formula & symmetry & case & method & result \\
\hline
weberite CrNiNa$_{2}$F$_{7}$ & - & under biaxial strain of -1.5% in the (001) plane, other dimensions fixed & PBEsol & magnetization M 0.45 μB per atom \\
Sc2FeAl4Si2 & I4/mmm & - & HSEsol & B$_{0}$ 112 GPa \\